Simulation summary

## bare cubic-phase TaN(100) with a distortion, 3-hexyne adsorbed, A = 1.54 nm² per cell
r²SCAN+rVV10 results
remark: a structure isn't fully relaxed; the ideal slab's distortion is peculiar to this cell
shortest distance from the molecule's C to the surface's Ta: 2.06 Å
elongation of the molecule's most stretched C-C bond on adsorption: 10 %
net Bader charge of the adsorbed molecule: -0.75 e